We ran DFT-PBEsol on CuAl3 (space group C2/m, No. 12) and found that its near-Fermi-level density of states (DOS, window half-width ≈ 0.2 eV) is 0.349 states/eV per atom, its average electron speed at the Fermi level is 11.00 10⁵ m/s, its direction-averaged Drude plasma frequency is 9.620 eV and its direction-averaged resistivity scaling figure of merit (ρ0λ) is 6.757 10⁻¹⁶ Ω m².